First-principles data

When the band of the bend of OH bonded to two Al and Hf (the higher in wavenumber of 2 such; one mode per cell) at the reacting site after the step O-H* + HfI4 → O-HfI3* + HI on α-Al2O3(0001) (hydroxylated, bridging OH: 15.3 nm⁻²) (in-plane cell area of 1.4 nm²) is calculated with PBEsol (remark: not checked against measurements; the product may have lower forms), the infrared intensity I_⊥ (per cell, field perpendicular to the surface plane) is 73 km/mol.

When the band of the C-H stretch of CH3 bonded to N (one mode per cell) at the reacting site after the step Si-H* + Hf(NEtMe)4 → Si-NEtMe* + HfH(NEtMe)3 on Si(100)-(2×1), with one H on each dimer atom (1.2 nm² cell) is calculated with PBEsol (remark: not checked against measurements; the product may have lower forms; rough, from few k-points), the IR intensity per cell summed over both in-plane directions is 20 km/mol.